ScInYN₃ (P3m1); DFT-PBE; calculated lowest direct bandgap: 2.045 eV
FeAs₂ (Pnnm), external pressure of 20 GPa; DFT (LDA); calculated lowest direct bandgap: 0.573 eV